Calculated properties

1. Au1 Cu1 La2, film, in (110) orientation,, around 8 Å in thickness, indices relative to the ordered structure's axes: mBEEF mean density of states in a window of roughly ±0.2 eV centred on EF 0.911 states/eV per atom
2. Al1 Co1 Ir1 Mn1(110) slab (F-43m, cubic), 10.3 Å thick layer: MGGAC mean density of states in a window of roughly ±0.2 eV centred on EF 0.588 states/eV per atom, spin polarization ratio near the Fermi energy 2.74 %, maximum local spin moment 3.896 μ_B
3. Sb5 Se1 Y6 (C2/m, monoclinic): r2SCAN shortest nearest-neighbor distance 3.036 angstrom
4. Sr2AlNbO6 (Fm-3m), Sn substituting for Nb, 1 in 4: HSE06 (remark: doubtful: the k-mesh, or the interpolation on it, may be too coarse) calculated width of the largest electronic gap close to EF 4.242 eV, net magnetic moment of the simulation cell (spin only) 0.500 μ_B
5. AgBGeO4 (I-4), (100) surface, 4.9 Å film: r2SCAN ionization energy 5.56 eV
6. Pt3 Rh1 (P4/mmm, tetragonal): r2SCAN unit-cell edge length a 2.761 angstrom, c 7.846 angstrom, density 19.11 g/cm^3, nearest-neighbor distance averaged over all atoms 2.733 angstrom, shortest nearest-neighbor distance 2.724 angstrom
7. InCrO2 (R-3m), (11-20) surface, 9.0 Å film: PBEsol magnetic moment per atom 0.66 μB/atom
8. La4 O12 Sc3 Y1 (P-1, triclinic): PBEsol avg. distance from Y to its 6 NNs 2.214 angstrom
9. wurtzite magnesium telluride, substitutional Ir on the Mg site, doped with 4.17% iridium: r2SCAN net magnetic moment of the simulation cell (spin only) 3 μ_B, maximum local spin moment 1.619 μ_B
10. Au1 In1 Sr1(100) slab (Pnma, orthorhombic), 3.8 Å thick layer: r2SCAN mean density of states in a window of roughly ±0.2 eV centred on EF 0.811 states/eV per atom
11. KHS (potassium hydrosulfide) (R3m, rhombohedral), substitutional Rb on the K site, site fraction 1/12: MS0 (remark: doubtful: it includes the strain energy of another functional's geometry) energy of substitution 0.04 eV
12. Ga2 Mg1 Pt2 Zn2(11-20) slab (R-3m, rhombohedral), 10.8 Å thick layer: BEEF-vdW (remark: doubtful: it includes the strain energy of another functional's geometry) surface energy γ 0.97 J/m^2